Simulation summary

DFT (r2SCAN) run on BaSn2 (Fd-3m) finished: Bader volume averaged over Ba sites = 29.3 Å³, Bader volume averaged over Sn sites = 33.4 Å³
r2SCAN+rVV10 run on AuBi2 (Pa-3, no. 205) finished: Bader volume averaged over Au sites = 25.4 Å³, Bader volume averaged over Bi sites = 29.0 Å³
r2SCAN+U run on Al3CeEuO7 (Cmm2, no. 35) finished: Bader volume averaged over Ce sites = 18.3 Å³, Bader volume averaged over Eu sites = 18.4 Å³, Bader volume averaged over Al sites = 3.5 Å³, Bader volume averaged over O sites = 16.3 Å³
r2SCAN+rVV10 run on As2La6PtS3 (C2/m, no. 12) finished: Bader volume averaged over La sites = 22.6 Å³, Bader volume averaged over Pt sites = 34.5 Å³, Bader volume averaged over As sites = 33.6 Å³, Bader volume averaged over S sites = 29.3 Å³
DFT (r2SCAN) run on CaCuNiSi2 (I-4m2, no. 119) finished: Bader volume averaged over Ca sites = 12.6 Å³, Bader volume averaged over Ni sites = 15.0 Å³, Bader volume averaged over Cu sites = 14.5 Å³, Bader volume averaged over Si sites = 17.8 Å³
r2SCAN+rVV10 run on O14P4Sn3 (P-1, no. 2) finished: Bader volume averaged over Sn sites = 19.4 Å³, Bader volume averaged over P sites = 2.8 Å³, Bader volume averaged over O sites = 15.2 Å³
DFT (r2SCAN) run on As2P (P1, no. 1) finished: Bader volume averaged over As sites = 23.5 Å³, Bader volume averaged over P sites = 22.8 Å³
DFT (r2SCAN) run on AgZn(SeO4)2 (C2/m) finished: Bader volume averaged over Ag sites = 15.6 Å³, Bader volume averaged over Zn sites = 8.6 Å³, Bader volume averaged over Se sites = 8.5 Å³, Bader volume averaged over O sites = 14.7 Å³